{"formula": "rearranged form of amorphous Si3N4 with F and NH", "case": "recoil ejection of SiF from the surface, kick along the outward normal to the group SiF as a whole, which has 3 Si-N bonds to the surface and whose Si lies 1.49 Å below the highest atom, 1.16 nm² cell at 0 K, one trajectory after a recoil of 16.52 eV", "xc": "r²SCAN molecular dynamics", "remark": "a learned potential made the glass", "F_restoring on SiF at t = 81.41 fs [eV/Å]": 1.07, "F_restoring on SiF at t = 103.91 fs [eV/Å]": 0.42}
{"formula": "H-terminated Si(100)-(2×1) (initially one H per dimer atom) with 3.4 H atoms per nm² replaced by F", "case": "recoil ejection of SiF from the surface, kick along the outward normal to the group SiF as a whole, which has 3 Si-Si bonds to the surface and whose Si lies 1.51 Å below the highest atom, 1.18 nm² cell at 0 K, one trajectory after a recoil of 8.689 eV", "xc": "r²SCAN molecular dynamics", "F_restoring on SiF at t = 8.8 fs [eV/Å]": 3.46, "F_restoring on SiF at t = 19.3 fs [eV/Å]": 4.61, "F_restoring on SiF at t = 29.8 fs [eV/Å]": 2.69, "F_restoring on SiF at t = 44.8 fs [eV/Å]": 0.87, "F_restoring on SiF at t = 61.3 fs [eV/Å]": 1.14, "F_restoring on SiF at t = 79.3 fs [eV/Å]": 1.09}